## Ag1 Al3 La3 [C2/m]
DFT (r2SCAN) results
electronic density of states at the Fermi level N(EF): 0.63 per eV per atom

## MgHf4N5 [I4/m]
DFT (r2SCAN) results
electronic density of states at the Fermi level N(EF): 0.19 per eV per atom

## Ag2 Ba3 O9 Pu1 [P-3m1]
DFT (r2SCAN) results
electronic density of states at the Fermi level N(EF): 0.14 per eV per atom

## Ge2 Ir1 Sc2 [P4/mbm]
DFT (r2SCAN) results
electronic density of states at the Fermi level N(EF): 0.53 per eV per atom

## In1 Nb12 Sn3 [Pmmm]
DFT (r2SCAN) results
electronic density of states at the Fermi level N(EF): 1.43 per eV per atom

## Co1 Hf3 Si3 [C2/m]
DFT (r2SCAN) results
electronic density of states at the Fermi level N(EF): 0.35 per eV per atom

## InZr4Te8 [R-3m]
r²SCAN+rVV10 results
electronic density of states at the Fermi level N(EF): 0.35 per eV per atom

## Ba6SrCa8 [R-3]
DFT (r2SCAN) results
electronic density of states at the Fermi level N(EF): 0.68 per eV per atom

## Al1 Sc3 [P6_3/mmc]
DFT (r2SCAN) results
electronic density of states at the Fermi level N(EF): 0.84 per eV per atom

## Au1 Hf2 Zn1 [P4/mmm]
DFT (r2SCAN) results
electronic density of states at the Fermi level N(EF): 0.60 per eV per atom

## LaGe [Pnma]
DFT (r2SCAN) results
electronic density of states at the Fermi level N(EF): 0.74 per eV per atom

## Nb3 Ti7 [Immm]
DFT (r2SCAN) results
electronic density of states at the Fermi level N(EF): 1.21 per eV per atom